| compound | space group | system | functional | remark | result |
|---|---|---|---|---|---|
| PdCu7 | Fm-3m | - | AM05 | - | V/N 11.8 Å^3/atom |
| NaInSnF6 | P312 | - | r2SCAN meta-GGA | doubtful: two programs disagree under PBEsol | unit cell dimension c 5.573 Å |
| AlB2-type ZrB2 | P6/mmm | +1.5% shear strain between [0001] and [1-100] | HSE06 hybrid DFT | - | theoretical energy band gap 0.00 eV |
| tetragonal LaTa2Ru3 | P4/mmm, tetragonal | - | r2SCAN meta-GGA | - | V/N 17.9 Å^3/atom |